crystal  case  method  remark  result
amorphous Ru50Zr50 with one Zr atom replaced by Be  mean across local environments, one per site  RPBE on r2SCAN geometries  not checked against measurements; a learned potential made the glass; only 1 site gave a value; sites were chosen for an easy hop of the host's atom  vacancy binding energy, E_b, with a neighbouring Zr vacancy (positive if attractive) -0.14 eV; E_m (hop into adjacent Zr vacancy) 0.22 eV
Al(Me-amd)I adsorbed on Al/Cu-terminated θ-CuAl2(101)  Me-amd: N,N'-dimethylacetamidinate  rev-vdW-DF2  -  smallest bond length between Al of the adsorbate and Cu of the surface 2.33 Å; shortest Al(adsorbate)–Al(surface) bond length 2.90 Å; smallest bond length between N of the adsorbate and Al of the surface 2.08 Å; length of the longest Al-N bond within the adsorbed species 2.06 Å; length of the longest C-N bond within the adsorbed species 1.48 Å; Al–C bond length in the adsorbate 2.45 Å
N-decorated Σ11 (332)[1-10] STGB of FCC Cu  boundary loaded with 0.83 solute atoms per nm²  RPBE  the same calculation in r2SCAN missed its lab check  minimum segregation energy over all sites, relative to the most stable bulk Cu site (negative if bound) -0.50 eV
Nb interstitial in a-Ti37Al27C36  largest-void insertion with ionic relaxation, mean of the per-site values  PBEsol on r2SCAN geometries  not checked against measurements; a learned potential made the glass; an estimate, as the glass settled further at some sites  formation energy in the Nb-rich limit (bulk Nb reference) 0.00 eV